{"compound": "CoGa2Se4", "space_group": "I-4", "method": "DFT-HSE06", "high-frequency dielectric constant ε_∞": 6.71, "refractive index n": 2.59, "optical anisotropy Δn": 0.014, "reflectance R (hν < E_g)": 0.196, "clamped-ion polarisability [Å³ per formula unit]": 26.2}
{"compound": "aluminum chromium fluoride AlCrF6", "space_group": "R-3", "method": "r2SCAN+U and HSE06", "high-frequency dielectric constant ε_∞": 2.20, "ε_0 − ε_∞": 2.85, "refractive index n": 1.48, "optical anisotropy Δn": 0.008, "reflectance R (hν < E_g)": 0.038, "clamped-ion polarisability [Å³ per formula unit]": 6.12}